Relaxed structures from a DFT study of these cases:
- an O vacancy with added 2 H near the interface of orthorhombic Hf0.5Zr0.5O2(100) on amorphous SiO2
- an O vacancy near the interface of orthorhombic Hf0.5Zr0.5O2(100) on amorphous SiO2

They can include metastable forms and reference structures, such as a clean host or a free molecule. Learned potentials proposed many of the starting structures, and made any amorphous part.

A periodic cell (H2Hf25O173Si37Zr25, charge +3, net moment 1 μB), relaxed in r2SCAN:
262
Lattice="11.3069 0 0 0.0483 11.343 0 0 0 25.8547" pbc="T T T"
O 11.167 10.262 0.026
O 2.805 5.987 0.058
O 6.737 1.058 0.157
O 4.707 7.775 0.215
O 9.3 1.871 0.289
O 0.308 6.734 0.284
O 7.153 8.794 0.272
O 2.435 10.846 0.338
O 4.845 4.138 0.446
Zr 2.441 1.83 0.949
Zr 9.094 4.101 0.93
Hf 1.039 4.923 0.918
Zr 11.314 8.575 1.146
Zr 4.606 5.921 1.218
Hf 3.642 9.507 1.331
Zr 6.864 10.703 1.264
Hf 10.48 0.595 1.42
Hf 5.906 2.779 1.353
Hf 8.219 7.389 1.375
O 1.945 8.411 1.746
O 8.816 10.706 1.722
O 4.27 1.547 1.795
O 10.906 3.665 1.833
O 6.545 6.206 1.832
O 7.699 3.307 2.428
O 2.033 3.403 2.449
O 0.964 1.065 2.473
O 9.931 7.91 2.529
O 5.373 10.103 2.473
O 3.249 5.578 2.623
O 8.875 5.607 2.566
O 6.524 1.018 2.743
O 4.189 7.929 2.721
O 11.069 10.209 2.668
O 0.721 6.124 2.906
O 7.51 8.645 2.982
O 3.049 10.691 3.029
O 9.81 1.584 3.115
O 5.314 3.934 3.067
Zr 0.281 2.836 3.612
Zr 7.053 5.089 3.63
Zr 2.429 7.297 3.595
Zr 4.684 0.543 3.67
Zr 9.289 9.679 3.695
Hf 7.985 1.807 4.014
Hf 3.448 4.06 3.994
Hf 10.308 6.29 3.977
Hf 5.694 8.566 4.002
Hf 1.257 10.883 3.983
O 3.492 1.962 4.462
O 10.348 4.226 4.503
O 5.843 6.507 4.486
O 1.269 8.777 4.451
O 8.105 11.082 4.535
O 9.592 8.073 5.035
O 0.526 1.272 5.055
O 7.317 3.541 5.07
O 2.782 5.801 5.101
O 5.08 10.332 5.067
O 1.695 3.543 5.23
O 8.488 5.808 5.194
O 6.18 1.284 5.319
O 3.968 8.068 5.286
O 10.745 10.367 5.253
O 0.205 6.502 5.695
O 6.98 8.8 5.691
O 2.471 11.051 5.735
O 9.19 1.993 5.768
O 4.672 4.212 5.754
Zr 0.112 8.603 6.233
Zr 2.334 1.79 6.286
Zr 9.136 4.073 6.269
Zr 4.593 6.327 6.284
Zr 6.879 10.883 6.295
Hf 10.403 0.609 6.6
Hf 1.396 5.121 6.636
Hf 8.141 7.387 6.555
Hf 3.667 9.652 6.608
Hf 5.868 2.853 6.662
O 6.451 6.175 7.099
O 1.952 8.506 7.11
O 4.167 1.669 7.185
O 10.977 3.966 7.171
O 8.714 10.809 7.18
O 0.86 1.11 7.641
O 9.914 7.941 7.618
O 7.647 3.419 7.722
O 3.18 5.635 7.717
O 5.421 10.213 7.71
O 8.813 5.671 7.824
O 11.074 10.185 7.811
O 2.024 3.386 7.925
O 4.316 7.962 7.868
O 6.571 1.116 7.979
O 0.799 6.249 8.339
O 7.53 8.521 8.277
O 9.793 1.731 8.413
O 3.076 10.726 8.437
O 5.267 3.865 8.503
Zr 9.252 9.644 8.815
Zr 0.224 2.876 8.945
Zr 6.971 5.229 8.912
Zr 2.535 7.452 8.879
Zr 4.736 0.571 8.97
Hf 10.271 6.364 9.145
Hf 1.21 10.83 9.162
Hf 8.003 1.985 9.276
Hf 5.723 8.722 9.283
Hf 3.406 4.056 9.354
O 1.197 8.776 9.648
H 8.206 0.011 9.75
O 5.725 6.613 9.685
O 10.323 4.318 9.814
O 3.426 1.92 9.913
H 5.704 2.633 9.889
O 0.548 1.203 10.179
O 9.682 8.093 10.187
O 2.749 5.852 10.281
O 10.602 10.387 10.34
O 5.952 1.822 10.395
O 7.381 3.73 10.405
O 8.458 5.955 10.378
O 5.359 10.532 10.418
O 3.938 8.256 10.53
O 1.619 3.56 10.627
O 7.236 8.933 10.771
O 11.32 6.524 11.032
O 9.158 2.156 11.114
O 4.674 4.301 11.099
O 2.199 10.836 11.155
Zr 0.141 8.658 11.439
Zr 2.191 1.575 11.52
Zr 9.084 4.257 11.496
Zr 4.456 6.445 11.451
Hf 10.15 0.465 11.694
Hf 8.34 7.503 11.733
Hf 1.269 5.283 11.892
O 6.427 6.522 12.142
Zr 6.738 10.428 12.122
Hf 5.886 3.108 12.264
O 1.839 8.202 12.277
Hf 3.271 9.555 12.413
O 8.489 11.146 12.407
O 10.896 3.982 12.519
O 0.343 1.498 12.685
O 3.054 5.835 12.878
O 9.859 8.221 12.861
O 3.455 0.994 12.974
O 6.056 1.203 13
O 8.825 5.845 12.976
O 10.984 10.331 12.967
O 4.606 7.832 13.16
O 1.922 3.327 13.304
O 7.407 3.926 13.306
O 7.174 8.639 13.294
O 5.066 10.365 13.369
Si 0.316 2.904 13.468
Si 6.127 7.425 13.512
O 4.54 3.412 13.685
Si 4.772 0.58 13.831
O 0.82 5.872 13.791
Si 10.322 9.28 14.038
Si 7.857 5.278 14.177
O 2.556 9.912 14.205
Si 2.292 6.153 14.361
Si 3.143 3.537 14.472
O 6.646 6.332 14.607
O 0.26 8.656 14.827
O 11.024 2.703 14.894
O 9.159 9.6 15.113
O 2.892 4.927 15.233
O 2.552 7.485 15.202
Si 1.808 8.927 15.236
O 4.806 0.806 15.433
O 2.829 2.366 15.533
O 8.691 5.029 15.513
O 0.322 0.275 15.997
Si 11.03 1.755 16.214
Si 4.093 1.901 16.439
O 9.495 7.379 16.45
O 9.469 1.597 16.582
O 5.005 3.247 16.591
Si 9.165 8.961 16.64
O 1.719 9.524 16.742
Si 9.415 5.798 16.768
O 10.809 5.021 17.038
Si 0.501 10.495 17.19
O 0.535 2.609 17.311
O 7.47 3.114 17.316
O 7.731 9.165 17.405
O 10.392 9.706 17.403
Si 6.028 3.643 17.791
O 3.683 1.423 17.926
Si 8.671 2.2 17.854
Si 11.088 3.808 18.099
O 6.104 5.217 18.172
O 8.65 5.601 18.156
O 0.836 11.288 18.551
O 8.059 0.964 18.672
O 9.728 3.117 18.686
Si 7.043 8.944 18.894
Si 7.344 5.852 19.044
O 5.565 2.8 19.088
O 5.426 9.074 19.164
O 0.733 4.317 19.266
O 7.32 7.424 19.324
Si 4.271 1.882 19.392
O 1.296 6.914 19.674
O 7.747 9.995 19.892
Si 8.412 0.092 19.98
Si 0.275 10.934 20.029
O 10.032 11.253 20.12
O 4.748 0.569 20.173
O 0.506 9.36 20.216
Si 1.132 5.435 20.321
O 3.299 2.683 20.428
O 3.061 8.761 20.443
O 7.464 5.085 20.454
Si 1.546 8.217 20.613
Si 4.672 8.817 20.596
O 2.54 5.091 21.014
O 0.966 0.467 21.148
O 7.931 0.93 21.249
O 5.04 4.459 21.218
O 5.182 7.456 21.323
Si 3.551 3.935 21.457
O 11.326 5.52 21.51
Si 4.697 0.165 21.743
Si 6.556 4.648 21.712
O 5.071 9.938 21.701
O 1.142 7.805 22.149
O 7.146 3.276 22.3
O 3.257 0.405 22.381
Si 7.208 1.679 22.44
Si 1.689 0.649 22.557
O 5.737 1.038 22.62
Si 0.37 6.49 22.752
O 6.496 5.808 22.858
Si 5.431 7.026 22.857
O 3.418 3.654 23.063
O 1.406 2.12 23.18
O 4.022 6.598 23.546
O 1.508 5.841 23.72
O 10.367 6.724 23.658
O 1.225 10.902 23.666
O 8.104 1.416 23.776
O 6.018 8.242 23.777
Si 2.532 2.827 24.135
Si 2.692 6.663 24.443
O 2.262 8.229 24.852
O 3.333 1.716 24.989
Si 10.156 6.42 25.244
Si 1.124 11.084 25.246
Si 7.928 1.899 25.273
Si 5.754 8.721 25.274
O 1.884 3.551 25.506
O 10.65 4.755 25.508
O 7.416 3.395 25.651
O 5.161 10.173 25.718
O 0.608 1.209 25.8
O 8.617 5.885 25.808
O 9.667 7.981 25.838

A periodic cell (H2Hf25O173Si37Zr25, charge +4), relaxed in r2SCAN:
262
Lattice="11.3069 0 0 0.0483 11.343 0 0 0 25.8547" pbc="T T T"
O 11.194 10.254 0.038
O 2.857 5.983 0.077
O 6.733 1.053 0.152
O 4.932 7.654 0.222
O 7.268 8.822 0.241
O 9.302 1.875 0.286
O 0.356 6.762 0.297
O 2.471 10.932 0.32
O 4.86 4.121 0.394
Zr 2.391 1.822 0.991
Zr 9.104 4.08 0.955
Hf 1.097 4.975 1.024
Hf 3.603 9.359 1.136
Zr 11.313 8.593 1.187
Hf 5.902 2.757 1.337
Zr 4.647 5.855 1.277
Zr 6.845 10.684 1.254
Hf 10.456 0.591 1.425
Hf 8.223 7.37 1.387
O 8.802 10.716 1.73
O 4.241 1.568 1.768
O 10.925 3.664 1.83
O 6.596 6.164 1.833
O 1.891 8.432 1.848
O 7.678 3.293 2.424
O 5.329 10.062 2.405
O 0.937 1.056 2.462
O 2.021 3.368 2.456
O 9.913 7.902 2.534
O 3.145 5.55 2.583
O 8.894 5.581 2.567
O 6.478 1.007 2.733
O 4.175 7.875 2.656
O 11.043 10.207 2.678
O 0.69 6.114 2.909
O 5.274 4.018 2.989
O 7.489 8.637 2.954
O 3.017 10.677 2.978
O 9.788 1.593 3.106
Zr 4.621 0.492 3.624
Zr 0.249 2.82 3.633
Zr 7.06 5.08 3.64
Zr 2.438 7.301 3.617
Zr 9.268 9.671 3.707
Hf 7.951 1.787 4.017
Hf 3.432 4.05 3.995
Hf 10.294 6.284 4
Hf 5.665 8.561 3.963
Hf 1.259 10.856 3.975
O 3.492 1.957 4.442
O 10.334 4.218 4.506
O 5.819 6.498 4.454
O 1.251 8.766 4.464
O 8.086 11.072 4.522
O 0.516 1.25 5.044
O 9.573 8.062 5.037
O 5.065 10.314 5.036
O 7.294 3.524 5.056
O 2.773 5.782 5.092
O 1.681 3.529 5.224
O 8.471 5.796 5.191
O 3.939 8.057 5.246
O 6.176 1.265 5.324
O 10.723 10.353 5.255
O 4.669 4.201 5.729
O 0.196 6.494 5.696
O 6.957 8.783 5.658
O 2.476 11.046 5.71
O 9.18 1.984 5.752
Zr 0.091 8.598 6.245
Zr 2.323 1.779 6.28
Zr 9.12 4.058 6.277
Zr 4.582 6.317 6.272
Zr 6.858 10.866 6.289
Hf 10.387 0.599 6.6
Hf 1.384 5.11 6.639
Hf 8.118 7.384 6.553
Hf 3.654 9.642 6.599
Hf 5.851 2.834 6.659
O 6.435 6.163 7.082
O 1.942 8.506 7.103
O 4.149 1.664 7.177
O 10.962 3.96 7.164
O 8.695 10.803 7.169
O 0.849 1.101 7.631
O 9.893 7.934 7.616
O 7.631 3.405 7.71
O 3.17 5.628 7.704
O 5.401 10.206 7.695
O 8.794 5.662 7.816
O 4.307 7.952 7.844
O 11.056 10.179 7.812
O 2.009 3.38 7.919
O 6.55 1.107 7.984
O 0.788 6.246 8.33
O 7.507 8.522 8.257
O 9.778 1.726 8.403
O 3.061 10.72 8.419
O 5.253 3.859 8.492
Zr 9.23 9.642 8.817
Zr 0.21 2.869 8.945
Zr 6.955 5.219 8.907
Zr 2.525 7.445 8.872
Zr 4.72 0.564 8.971
Hf 10.256 6.357 9.138
Hf 1.199 10.826 9.16
Hf 7.988 1.977 9.275
Hf 5.707 8.715 9.277
Hf 3.395 4.046 9.351
O 1.19 8.773 9.641
H 8.192 0.004 9.742
O 5.715 6.609 9.674
O 10.309 4.314 9.801
O 3.414 1.916 9.904
H 5.692 2.622 9.907
O 0.535 1.198 10.177
O 9.669 8.089 10.177
O 2.741 5.845 10.272
O 10.589 10.384 10.336
O 5.941 1.81 10.408
O 7.37 3.724 10.392
O 8.444 5.952 10.369
O 5.339 10.521 10.409
O 3.924 8.245 10.516
O 1.608 3.557 10.62
O 7.23 8.938 10.753
O 11.309 6.523 11.018
O 9.148 2.154 11.107
O 4.665 4.294 11.097
O 2.196 10.836 11.147
Zr 4.446 6.435 11.447
Zr 0.126 8.655 11.43
Zr 2.18 1.575 11.518
Zr 9.071 4.255 11.487
Hf 10.143 0.465 11.692
Hf 8.326 7.502 11.723
Hf 1.262 5.288 11.883
O 6.417 6.521 12.134
Zr 6.726 10.43 12.115
Hf 5.873 3.104 12.279
O 1.826 8.196 12.267
Hf 3.262 9.546 12.4
O 8.478 11.146 12.396
O 10.891 3.993 12.496
O 0.331 1.505 12.69
O 3.042 5.843 12.877
O 9.847 8.22 12.852
O 3.45 1.015 12.969
O 6.049 1.202 13.017
O 8.818 5.845 12.964
O 10.976 10.329 12.957
O 4.596 7.831 13.151
O 1.916 3.34 13.294
O 7.402 3.928 13.307
O 7.161 8.642 13.278
O 5.046 10.366 13.357
Si 0.308 2.921 13.455
Si 6.117 7.426 13.505
O 4.534 3.427 13.696
Si 4.756 0.577 13.832
O 0.806 5.886 13.783
Si 10.306 9.283 14.026
Si 7.857 5.283 14.171
O 2.536 9.915 14.187
Si 2.278 6.167 14.36
Si 3.13 3.549 14.472
O 6.645 6.338 14.601
O 0.239 8.668 14.832
O 11.015 2.765 14.885
O 9.136 9.601 15.095
O 2.873 4.939 15.232
O 2.53 7.5 15.206
Si 1.789 8.945 15.233
O 4.772 0.794 15.436
O 2.809 2.376 15.53
O 8.703 5.05 15.507
O 0.311 0.327 15.944
Si 11.027 1.806 16.194
Si 4.064 1.893 16.439
O 9.497 7.404 16.474
O 9.469 1.638 16.567
O 4.989 3.229 16.602
Si 9.159 8.989 16.628
O 1.698 9.577 16.728
Si 9.415 5.818 16.765
O 10.81 5.06 17.07
Si 0.479 10.56 17.148
O 0.531 2.652 17.301
O 7.454 3.102 17.345
O 7.727 9.175 17.403
O 10.372 9.769 17.377
Si 6.005 3.616 17.806
O 3.644 1.417 17.927
Si 8.678 2.205 17.856
Si 11.086 3.833 18.116
O 8.62 5.608 18.139
O 6.072 5.192 18.195
O 0.732 0.077 18.486
O 8.116 0.941 18.669
O 9.723 3.135 18.691
Si 7.053 8.953 18.893
Si 7.318 5.841 19.038
O 5.541 2.763 19.098
O 5.445 9.108 19.183
O 0.709 4.318 19.313
O 7.3 7.418 19.304
Si 4.228 1.869 19.394
O 1.27 6.92 19.637
O 7.798 9.975 19.894
Si 8.448 0.08 19.987
O 0.581 9.406 19.981
Si 0.305 10.983 19.97
O 4.671 0.552 20.191
O 10.066 11.255 20.194
Si 1.171 5.455 20.323
O 3.266 2.69 20.43
O 3.08 8.729 20.431
O 7.468 5.091 20.454
Si 1.538 8.253 20.519
Si 4.686 8.822 20.605
O 2.637 5.162 20.913
O 1.053 0.432 21.117
O 7.932 0.915 21.242
O 5.074 4.385 21.252
O 5.222 7.46 21.321
Si 3.551 3.957 21.428
O 0.161 5.532 21.598
Si 6.586 4.626 21.721
O 5.052 9.941 21.728
Si 4.692 0.172 21.765
O 1.006 7.977 22.041
O 7.215 3.272 22.306
Si 7.232 1.673 22.438
O 3.281 0.44 22.469
Si 1.697 0.634 22.56
O 5.747 1.062 22.605
Si 0.414 6.636 22.751
O 6.514 5.79 22.857
Si 5.492 7.044 22.86
O 3.303 3.741 23.032
O 1.378 2.097 23.196
O 4.091 6.711 23.604
O 10.381 6.744 23.645
O 6.17 8.24 23.738
O 1.21 10.892 23.659
O 8.114 1.392 23.779
O 1.592 6.232 23.777
Si 2.474 2.883 24.112
Si 2.812 6.923 24.575
O 3.365 1.838 24.989
Si 10.2 6.412 25.22
O 2.627 8.421 25.191
Si 5.877 8.672 25.242
Si 1.128 11.088 25.239
Si 7.929 1.893 25.269
O 1.832 3.582 25.498
O 10.711 4.782 25.539
O 7.425 3.391 25.651
O 5.202 10.096 25.651
O 0.598 1.214 25.783
O 8.666 5.862 25.801
O 9.704 7.948 25.846

A periodic cell (H2Hf25O173Si37Zr25), relaxed in r2SCAN:
262
Lattice="11.3069 0 0 0.0483 11.343 0 0 0 25.8547" pbc="T T T"
O 11.164 10.24 0.002
O 2.87 5.974 0.125
O 6.722 1.028 0.159
O 4.938 7.617 0.203
O 9.296 1.836 0.268
O 0.342 6.737 0.288
O 7.256 8.804 0.261
O 4.859 4.061 0.407
O 2.424 10.885 0.356
Zr 9.11 4.072 0.931
Hf 1.088 4.937 0.944
Zr 2.423 1.795 0.953
Hf 3.547 9.278 1.065
Zr 11.296 8.569 1.152
Zr 4.642 5.807 1.265
Zr 6.827 10.659 1.272
Hf 10.456 0.572 1.426
Hf 5.899 2.725 1.366
Hf 8.234 7.343 1.382
O 8.79 10.695 1.735
O 4.251 1.525 1.771
O 10.919 3.622 1.803
O 6.6 6.128 1.824
O 1.86 8.387 1.865
O 0.937 1.037 2.447
O 7.693 3.252 2.421
O 2.028 3.357 2.44
O 5.326 10.023 2.395
O 8.909 5.55 2.547
O 9.929 7.869 2.526
O 3.217 5.529 2.64
O 4.171 7.862 2.63
O 11.046 10.182 2.644
O 6.469 0.966 2.766
O 0.716 6.055 2.905
O 5.293 3.953 3.011
O 7.498 8.598 2.97
O 3.01 10.656 2.991
O 9.781 1.554 3.109
Zr 4.596 0.432 3.634
Zr 0.261 2.798 3.602
Zr 7.072 5.036 3.623
Zr 2.436 7.276 3.597
Zr 9.273 9.655 3.697
Hf 5.666 8.525 3.944
Hf 3.433 4.017 4.002
Hf 10.325 6.244 3.984
Hf 1.249 10.834 3.953
Hf 7.939 1.725 4.052
O 3.487 1.926 4.438
O 5.833 6.461 4.43
O 10.346 4.175 4.49
O 1.276 8.757 4.488
O 8.085 11.018 4.537
O 0.515 1.233 5.028
O 9.588 8.031 5.016
O 5.06 10.25 5
O 7.295 3.488 5.06
O 2.765 5.752 5.112
O 1.679 3.512 5.224
O 8.497 5.737 5.152
O 3.942 7.99 5.2
O 10.711 10.345 5.207
O 6.208 1.22 5.422
O 4.657 4.162 5.72
O 0.183 6.45 5.699
O 6.95 8.719 5.728
O 2.469 11.049 5.685
O 9.186 1.948 5.759
Zr 2.285 1.776 6.259
Zr 9.137 4.005 6.271
Zr 4.593 6.263 6.261
Zr 0.052 8.605 6.259
Zr 6.883 10.764 6.389
Hf 8.16 7.286 6.517
Hf 3.576 9.56 6.497
Hf 10.389 0.554 6.611
Hf 5.863 2.823 6.681
Hf 1.393 5.105 6.653
O 6.458 6.013 6.989
O 10.999 3.911 7.146
O 1.937 8.399 7.08
O 4.103 1.691 7.164
O 8.758 10.779 7.162
O 0.819 1.144 7.633
O 9.875 7.93 7.6
O 5.246 10.164 7.585
O 7.642 3.372 7.708
O 3.178 5.613 7.714
O 11.161 10.171 7.71
O 8.871 5.585 7.774
O 4.319 7.914 7.802
O 2.043 3.367 7.976
O 6.43 1.165 8.142
O 0.797 6.237 8.34
O 7.498 8.005 8.342
O 2.956 10.715 8.328
O 9.753 1.752 8.451
O 5.268 3.935 8.452
Zr 4.57 0.467 8.823
Zr 0.2 2.888 8.944
Zr 6.966 5.265 8.869
Zr 2.558 7.433 8.861
Zr 8.814 9.633 8.909
Hf 10.252 6.425 9.105
Hf 5.78 8.764 9.149
Hf 1.104 10.828 9.122
Hf 7.934 2.008 9.33
Hf 3.487 4.057 9.364
O 5.66 6.565 9.674
O 1.252 8.802 9.65
O 10.364 4.376 9.812
H 8.167 0.071 9.85
O 3.704 1.942 10.02
O 0.595 1.229 10.177
O 9.709 8.119 10.191
O 2.78 5.842 10.282
O 8.453 6.004 10.348
O 10.617 10.415 10.338
O 5.251 10.53 10.324
O 7.371 3.752 10.367
O 3.935 8.252 10.52
H 5.375 1.655 10.656
O 1.687 3.539 10.653
O 7.363 9.114 10.659
O 6.292 1.536 10.982
O 0.066 6.573 10.99
O 9.212 2.244 11.114
O 2.331 10.929 11.143
O 4.7 4.298 11.18
Zr 9.088 4.316 11.438
Zr 4.503 6.454 11.437
Zr 0.137 8.693 11.393
Zr 2.254 1.615 11.521
Hf 10.191 0.529 11.652
Hf 8.36 7.613 11.681
Hf 1.295 5.325 11.864
Zr 6.75 10.72 11.901
O 6.473 6.649 12.11
O 1.825 8.302 12.295
Hf 3.345 9.546 12.29
O 8.506 11.293 12.401
Hf 5.885 3.177 12.479
O 10.91 4.055 12.492
O 0.404 1.568 12.685
O 3.046 5.934 12.884
O 8.883 5.946 12.928
O 9.874 8.302 12.857
O 3.581 1.31 12.998
O 10.978 10.441 12.968
O 4.635 7.919 13.154
O 7.178 8.828 13.16
O 5.078 10.558 13.187
O 1.922 3.464 13.347
Si 0.335 2.986 13.438
O 7.425 4.078 13.354
Si 6.183 7.601 13.45
O 6.13 1.435 13.503
O 0.791 6.011 13.742
Si 4.77 0.664 13.918
O 4.556 3.689 13.852
Si 10.328 9.375 14.01
Si 7.925 5.446 14.146
O 2.64 10.033 14.124
Si 2.252 6.292 14.331
Si 3.11 3.702 14.533
O 6.758 6.549 14.575
O 0.281 8.819 14.832
O 11.012 2.818 14.866
O 9.154 9.635 15.104
O 2.546 7.625 15.167
Si 1.853 9.093 15.159
O 2.782 5.083 15.284
O 4.58 0.718 15.539
O 8.746 5.157 15.494
O 2.783 2.512 15.58
O 0.328 0.402 15.943
Si 11.037 1.877 16.177
Si 3.993 1.923 16.476
O 9.561 7.459 16.534
O 9.484 1.698 16.572
O 5.005 3.2 16.64
Si 9.197 9.038 16.634
O 1.766 9.697 16.681
Si 9.439 5.872 16.785
O 10.825 5.106 17.114
Si 0.518 10.624 17.132
O 0.538 2.708 17.299
O 7.469 3.119 17.392
O 7.76 9.211 17.415
O 10.412 9.828 17.371
Si 6.009 3.606 17.841
Si 8.706 2.231 17.879
O 3.558 1.492 17.976
Si 11.103 3.87 18.143
O 8.609 5.607 18.124
O 6.066 5.185 18.227
O 0.747 0.111 18.494
O 8.159 0.949 18.675
O 9.749 3.155 18.723
Si 7.069 8.955 18.893
Si 7.329 5.848 19.045
O 5.545 2.743 19.125
O 5.456 9.081 19.182
O 0.731 4.338 19.344
O 7.326 7.426 19.302
Si 4.212 1.875 19.426
O 1.327 6.918 19.681
O 7.789 9.989 19.902
Si 8.469 0.079 19.996
O 0.629 9.411 19.975
Si 0.33 10.982 19.972
O 4.656 0.522 20.158
O 10.079 11.216 20.191
Si 1.201 5.458 20.377
O 3.289 2.68 20.498
O 7.488 5.1 20.46
O 3.109 8.742 20.471
Si 1.565 8.262 20.562
Si 4.718 8.803 20.625
O 2.656 5.136 20.972
O 1.041 0.453 21.121
O 7.956 0.923 21.244
O 5.098 4.389 21.248
O 5.235 7.442 21.343
Si 3.586 3.946 21.5
O 0.18 5.547 21.632
Si 4.694 0.153 21.74
Si 6.605 4.637 21.733
O 5.133 9.94 21.709
O 1.005 7.987 22.065
O 7.244 3.275 22.294
O 3.274 0.351 22.421
Si 7.231 1.677 22.436
O 5.73 1.095 22.546
Si 1.708 0.644 22.566
Si 0.436 6.645 22.805
O 6.525 5.784 22.873
Si 5.481 7.027 22.896
O 1.435 2.133 23.14
O 3.399 3.709 23.093
O 4.091 6.684 23.629
O 10.386 6.745 23.665
O 6.179 8.231 23.743
O 1.194 10.918 23.655
O 8.079 1.364 23.78
O 1.616 6.234 23.81
Si 2.529 2.836 24.151
Si 2.825 6.935 24.647
O 3.321 1.701 24.965
O 2.65 8.46 25.154
Si 1.118 11.077 25.246
Si 7.914 1.866 25.282
Si 10.186 6.4 25.253
Si 5.877 8.657 25.254
O 1.875 3.549 25.5
O 10.686 4.754 25.508
O 7.424 3.368 25.635
O 5.202 10.081 25.635
O 0.582 1.202 25.778
O 8.638 5.853 25.791
O 9.677 7.946 25.838
